DFT results

crystal, space group, case, functional, remark, stretching force constant between La and P (the 4 nearest P) [eV/Å²]
zinc-blende GaP, F-43m, "La on Ga's site, neutral", DFT (PBEsol), "from a small supercell, whose images affect the defect strongly; rough, as an atom is too loosely held to be harmonic", 7.3